Computed values

Calculations on the (100) surface of In3Al2N2P3 (Imm2) (3.8 Å film) with DFT-r2SCAN yield an ionization potential of 5.28 eV. With DFT (LDA), we obtain for a sheet of Sb2SeTe2 (P21/m) (3 layers) an ionization potential of 5.08 eV. Calculations on a (100)-oriented triclinic SbAlTe3 surface (P-1) (8.1 Å thick film) with DFT (LDA) yield an ionization potential of 5.21 eV. Calculations on a (100)-oriented orthorhombic Cd3Zn2Se2Te3 surface (Imm2) (6.5 Å thick film) with DFT-r2SCAN yield an ionization potential of 5.43 eV. With vdW-DF-cx, we obtain for a (100)-oriented orthorhombic Zn2TaN3 surface (Cmc21) (14.6 Å thick film) an ionization potential of 5.65 eV. With DFT-r2SCAN, we obtain for the (11-20) surface of MgBeZn2Te4 (P3m1) (10.6 Å film) an ionization potential of 5.57 eV. With r2SCAN+D3(BJ), we obtain for a free-standing 2D crystal of rhombohedral indium(II) telluride (R-3m) (layer number N = 1) an ionization potential of 5.64 eV. Calculations on a (11-20)-oriented rhombohedral ZnGaAsS surface (R3m) (5.9 Å thick film) with DFT-HSE06 yield an ionization potential of 5.98 eV. Calculations on the (010) surface of MgHgZnS3 (Imm2) (8.0 Å film) with HSE12s yield an ionization potential of 6.44 eV. Calculations on a (010)-oriented orthorhombic Na4TlI5 surface (Immm) (6.6 Å thick film) with DFT-r2SCAN yield an ionization potential of 5.98 eV. Calculations on neutral antisite Sn on the Se sublattice (2-fold site) in a sheet of Sn3Se3S (28 atoms/cell) with WC (remark: doubtful) yield an ionization potential of 4.50 eV. With DFT-HSE06, we obtain for the (001) surface of YAgSe2 (P-421m) (8.6 Å film) an ionization potential of 6.10 eV. With r2SCAN+SOC, we obtain for the (001) surface of Cs2PdH2 (Pnnm) (10.8 Å film) an ionization potential of 2.85 eV. Calculations on the (11-20) surface of CoRhF6 (R-3) (5.0 Å film) with DFT-r2SCAN yield an ionization potential of 7.84 eV. Calculations on a free-standing 2D crystal of trigonal HfZr2S6 (P-31m) (layer number N = 1) with HLE17 yield an ionization potential of 8.12 eV. Calculations on a (100)-oriented monoclinic Ba2Cu2Cd2S5 surface (C2/m) (19.9 Å thick film) with HISS+SOC yield an ionization potential of 4.69 eV. With DFT-HSE06, we obtain for a (11-20)-oriented trigonal CdZn2S2Te surface (P3m1) (10.2 Å thick film) an ionization potential of 5.86 eV. With rev-vdW-DF2, we obtain for a (100)-oriented triclinic Rb2AgPS4 surface (P-1) (11.5 Å thick film) an ionization potential of 4.29 eV. With DFT-r2SCAN, we obtain for the (100) surface of Zn5S4Se (I-4m2) (7.7 Å film) an ionization potential of 6.14 eV. With TASK, we obtain for a (100)-oriented tetragonal PbB2Se4 surface (I422) (7.4 Å thick film) an ionization potential of 5.82 eV. Calculations on a (11-20)-oriented trigonal LaSnSbO6 surface (P312) (5.3 Å thick film) with DFT-HSE06 yield an ionization potential of 8.07 eV. With HISS, we obtain for a (11-20)-oriented trigonal Cd2HgSSe2 surface (P3m1) (6.4 Å thick film) an ionization potential of 6.38 eV. Calculations on a (110)-oriented anatase hafnium(IV) oxide surface (I41/amd) (8.4 Å thick film) with DFT (LDA) yield an ionization potential of 6.64 eV. With HISS, we obtain for a free-standing 2D crystal of rhombohedral yttrium tribromide (R-3) (4 layers thick) an ionization potential of 8.68 eV.